DFT results

## ScCu2Si2 (space group I4/mmm)
GGA-PBEsol results
formation energy: -0.56 eV per atom

## InGaNAs (space group R3m)
r2SCAN meta-GGA results
lattice constant a: 3.742 Å
lattice constant c: 37.76 Å
density: 5.951 g/cm³
mean distance to the nearest neighbour: 2.196 Å

## Li2TeI3Br3 (space group Cm)
optB88-vdW results
volume: 32.4 Å³ per atom

## TiPd2Zn (space group I4/mmm)
r2SCAN meta-GGA results
resistivity times mean free path, ρλ (in the basal plane): 56.48 10⁻¹⁶ Ω m²
resistivity times mean free path, ρλ (along c): 36.76 10⁻¹⁶ Ω m²

## copper(II) stannate (space group #62)
PBEsol+SOC results
density of states within about 0.4 eV of the Fermi level: 0.530 states/eV per atom
largest spin moment on one atom: 0.591 μB
largest orbital moment on one atom, in size: 0.097 μB

## PtMg2 (space group #15)
GGA-PBEsol results
volume: 16.6 Å³ per atom

## Na4AgI5 (space group Immm)
PET-MAD-S 1.6 (machine-learned potential) results
volume: 32.0 Å³ per atom

## La2SeSPo (space group #8)
PET-MAD-S 1.6+D3(BJ) (machine-learned potential) results
energy of mixing from La2S2Po and La2Se2Po in the P-3m1 structure: 12.21 meV/atom

## Zn2Mg2S3Se (space group #6)
GGA-PBEsol results
formation energy: -1.07 eV per atom

## AlRuTa2N2 (space group #129)
GGA-PBEsol results
density of states within about 0.4 eV of the Fermi level: 0.469 states/eV per atom
shear modulus (Hill average): 65.07 GPa
Young's modulus (Hill average): 177.8 GPa
elastic constant C11: 504.1 GPa
elastic constant C12: 195.3 GPa
elastic constant C13: 113.3 GPa

## ZnCsSb (space group #160)
PET-OMat-S (machine-learned potential) results
formation energy: -0.31 eV per atom

## AlInCdTe4 (space group #82), on the lattice of ZnInAlTe4
r2SCAN meta-GGA results
remark: without LO-TO splitting
highest zone-center phonon frequency: 323 cm⁻¹